Computed values

Within DFT-r2SCAN, intermetallic VW₄Pb (P4/nmm) is found to have a maximum local moment m_max of 1.53 μ_B, a net magnetization of 0.00 T, an absolute value of the spin polarization at EF of 0.00 % and an energy by which FM order is favored over the best competing order of -4.3 meV per magnetic atom.
Within r2SCAN+rVV10, La₄Ac₂CuW₂O₁₃Cl₅ (P1̄) is found to have a formation enthalpy of -3.13 eV/atom.
Within DFT-r2SCAN, the (001) surface of KNiGa4Ge2 (P4/mmm) (no spin) is found to have an E_surf of 0.26 J/m2.
Within DFT-r2SCAN, the gadolinium silver rhodium fluoride GdAg₂₄Rh₇F₄₈ (P1̄) (remark: the magnetic order is undecided) is found to have a maximum local moment m_max of 6.83 μ_B, a net magnetization of 0.07 T and an energy by which FM order is favored over the best competing order of 0.0 meV per magnetic atom.